Task: estimate the r2SCAN+rVV10 result for C20H14Br4N6O6 in P-1.
Answer: shortest H–O bond length 0.96 angstrom, shortest C–H bond length 1.08 angstrom, shortest C–O bond length 1.22 angstrom, N–N nearest-neighbor distance 1.31 angstrom, shortest C–N bond length 1.33 angstrom and C–C nearest-neighbor distance 1.39 angstrom

Task: estimate the r2SCAN result for Mg2RhZn3 in R-3m.
Answer: Zn–Zn nearest-neighbor distance 2.52 angstrom, shortest Rh–Zn bond length 2.58 angstrom and shortest Mg–Rh bond length 2.95 angstrom